First-principles data

compound; symmetry; system; method; electron work function [eV]
tetragonal Hf₂Ni; I4/mcm; (112) surface, non-spin-polarized; r²SCAN; 3.78
orthorhombic NaRhBi; Pnma; (101) surface; r²SCAN+rVV10; 2.99
HgBi2; P-3m1; (11-20) surface; r²SCAN; 4.06
orthorhombic Hf₄ZrN₆; Cmcm; (130) surface; r²SCAN; 2.26
tetragonal Hf₂ZrGe₂; P4/mbm; (100) surface; r²SCAN; 3.67
hexagonal Sc₄AlN₃; P6₃/mmc; (101̄0) surface; r²SCAN; 2.99
PaIr3; Pm-3m; (221) surface; r²SCAN; 4.00
Sc6SbSe4; Cmcm; (130) surface; PBEsol; 3.28
tetragonal Ti₃Pd₄; I4/mmm; (114) surface; r²SCAN; 4.18
orthorhombic ScGe₂; Cmcm; (150) surface; LDA; 4.38
tetragonal La₄GeTe₃; I4/mmm; (100) surface; r²SCAN; 2.83
Pd6Ag2S; Fm-3m; (311) surface; r²SCAN; 4.85
TaVC; P2/m; (11-1) surface; r²SCAN+rVV10; 4.64
Co2RuGa; Fm-3m; (331) surface; r²SCAN; 4.58
Y2CoAl8; P4/mmm; (112) surface, no spin; r²SCAN; 4.01
Ta4W; I4/m; (210) surface; r²SCAN+rVV10; 4.63
hexagonal WRu₃; P6₃/mmc; (0001) surface; r²SCAN; 4.67
trigonal TbAl₂Si₂; P3̄m1; (101̄3) surface; r²SCAN+rVV10; 4.25
tetragonal Mg₃Ag₂; I4/mmm; (107) surface; r²SCAN; 3.83
orthorhombic Fe₂CuGe₂; Pnma; (101) surface; r²SCAN; 4.80
MoCoB; Pnma; (102) surface, no spin; r²SCAN; 4.35
monoclinic Y₄CN; C2/m; (100) surface; r²SCAN; 4.09
monoclinic Ti₈ON₃; P2/m; (111) surface; r²SCAN; 3.20
ZrGe; Pnma; (210) surface; r²SCAN; 4.12